{"formula": "orthorhombic LiAgMn2Zr2S8", "sg": "Imm2, No. 44", "xc": "r2SCAN", "remark": "not the ground state", "average distance between Ag and its 4 nearest neighbours [angstrom]": 2.476}
{"formula": "triclinic CuAg3Ge2S6", "sg": "P1, No. 1", "xc": "r2SCAN", "average distance between Ag and its 4 nearest neighbours [angstrom]": 2.541}
{"formula": "monoclinic Li5AgV2S6Se2", "sg": "Cm, No. 8", "xc": "r2SCAN", "average distance between Ag and its 4 nearest neighbours [angstrom]": 2.540, "average distance between Li and its 4 nearest neighbours [angstrom]": 2.474}
{"formula": "monoclinic Sr2UAg2S5", "sg": "C2/m, No. 12", "xc": "PBEsol", "average distance between Ag and its 4 nearest neighbours [angstrom]": 2.510}
{"formula": "triclinic Cu3AgPb2Te6", "sg": "P1, No. 1", "xc": "PBEsol", "average distance between Ag and its 4 nearest neighbours [angstrom]": 2.724}
{"formula": "monoclinic AgAuO3", "sg": "Cc, No. 9", "xc": "HSE06", "average distance between Ag and its 4 nearest neighbours [angstrom]": 2.019, "average distance between Au and its 4 nearest neighbours [angstrom]": 1.990}
{"formula": "monoclinic Na5AgAs2S8", "sg": "Pm, No. 6", "xc": "r2SCAN", "average distance between Ag and its 4 nearest neighbours [angstrom]": 2.602, "average distance between Na and its 4 nearest neighbours [angstrom]": 2.749}
{"formula": "monoclinic Na3AgAl2B2S8", "sg": "C2, No. 5", "xc": "PBEsol", "average distance between Ag and its 4 nearest neighbours [angstrom]": 2.561, "average distance between Na and its 4 nearest neighbours [angstrom]": 2.760}
{"formula": "orthorhombic CuAgIn4Sb2Se4", "sg": "C222, No. 21", "xc": "r2SCAN", "average distance between Ag and its 4 nearest neighbours [angstrom]": 2.669}